hexagonal InBi [No. 194], (11-20)-oriented surface, film thickness 6.5 Å by PBE -> work function 4.4 eV
tetragonal WSi2, (001)-oriented surface, film thickness 11.7 Å by revPBE -> work function 4.4 eV [experimental value: WSi2 (I4/mmm): work function = 4.62 eV]
Ru [Fm-3m], (311) surface, 6.9 Å film by PBE -> work function 4.5 eV [experimental value: Ru (P63/mmc): work function = 4.73 eV (contact potential difference)]
orthorhombic Hf4CN [No. 65], (010)-oriented surface, film thickness 15.1 Å by PBEsol -> work function 3.5 eV
tetragonal MgAg3 [No. 139], (100)-oriented surface, film thickness 6.1 Å by PBE -> work function 4.1 eV
tetragonal Ni6SiSe2 [No. 107], (100)-oriented surface, film thickness 5.3 Å by PBE -> work function 4.5 eV
hcp Al [No. 194], (10-10)-oriented surface, film thickness 4.9 Å by PBEsol -> work function 4.1 eV [experimental value: Al (Fm-3m): work function = 4.2 eV (approximate)]
cubic Pt3Hg [No. 221], (111)-oriented surface, film thickness 4.6 Å by r2SCAN -> work function 5.2 eV
Cu, (110)-cut slab, ~10 Å thick, outermost Cu replaced by Ni by PBEsol -> work function 4.6 eV
monoclinic Co2CuAl [No. 15], (001)-oriented surface, film thickness 8.3 Å by PBEsol -> work function 4.8 eV
rock-salt HfN, (001)-oriented surface, film thickness 9.0 Å by PBE -> work function 2.1 eV [experimental value: HfN (Fm-3m): work function = 3.7 eV]
tetragonal Zr2Fe [No. 140], (101)-oriented surface, film thickness 10.4 Å by r2SCAN -> work function 3.8 eV
PtNiSi2, (010)-cut slab, approximately 12 Å thick, indexed in the ordered unit cell, with Ir on the outermost Pt sites by PBE -> work function 4.8 eV
monoclinic NbW3S5Se3 [No. 8], free-standing 2D crystal, 2L by r2SCAN (remark: doubtful) -> work function 5.7 eV
orthorhombic Hf3WO8 [No. 65], (100)-oriented surface, film thickness 3.4 Å by PBE -> work function 6.3 eV
SrPtGe3 [I4mm], (100) surface, 9.0 Å film by PBEsol -> work function 4.0 eV
WGeSi [Fmm2], (010) surface, 7.0 Å film by PBE -> work function 4.4 eV
orthorhombic ordered NbAs0.5P0.5 [No. 44], (010)-oriented surface, film thickness 11.9 Å by r²SCAN+D3(BJ)-ATM -> work function 4.6 eV
Nb4As3P [Cm], (010) surface, 3.4 Å film by PBEsol -> work function 5.0 eV
hexagonal ScAuGe [No. 186], (11-20)-oriented surface, film thickness 4.3 Å by r²SCAN+SOC (remark: doubtful: the cells may differ in a second way, such as a distortion that only some of them made, so their differences needn't come from the stated change) -> work function 4.3 eV
rammelsbergite (NiAs2) [No. 58], (010)-oriented surface, film thickness 11.5 Å by PBEsol -> work function 4.9 eV
ullmannite-type PdSbTe, (001)-oriented surface, film thickness 10.0 Å by LDA -> work function 4.9 eV
TaSiC2 [P3m1], (11-20) surface, 4.8 Å film by PBE -> work function 4.2 eV
alpha-SrSi2, (001)-oriented surface, film thickness 6.6 Å by PBE+D3(BJ) -> work function 3.0 eV